Simulation summary

| formula | system | theory | remark | length of the Ga–C bond [Å] | minimum adsorbate–substrate bond length d(Ga–O) [Å] | longest Ga–O bond length to the surface [Å] | height above the topmost non-hydrogen atom of the adsorbate-free surface [Å] |
|---|---|---|---|---|---|---|---|
| amorphous InGaZnO₄ surface with OH at an areal density of 6.9 nm⁻² | Ga atom (in C2H5Ga; bonded to C, and to 3 O of the surface) of the adsorbed product of the step O-H* + O-GaEt2* → (O)2GaEt* + C2H6 (earlier: GaEt3 binds at O-H and loses Et as C2H6), 0.86 nm⁻² coverage | r2SCAN+rVV10 | one small patch, and a learned potential made the glass; the surface is metastable, as it has a lower form; the product may have lower forms | 1.94 | 1.89 | 1.94 | -0.5 |